PBEsol on HSE06 geometries predicts that Sb on Y's site in cubic Y2O3 (Ia-3) (charge +1, spin 1/2, on the Y site with 6 O at a mean 2.28 Å, about C3 symmetry, nucleus: Y with 6 O at 2.24 to 2.36 Å, 3.52 Å from the atom with the most spin, mean of 3 alike) (remark: this charge is never the stable one; the isotropic part lacks core polarization) has a ⁸⁹Y isotropic hyperfine coupling constant of -1.99 MHz and an A_dip(⁸⁹Y) (A∥ = A_iso + 2A_dip) of 0.08 MHz.